1. SrHN [Pnma], (110) surface, 10.4 Å film: r2SCAN+D4 VBM depth below vacuum 3.04 eV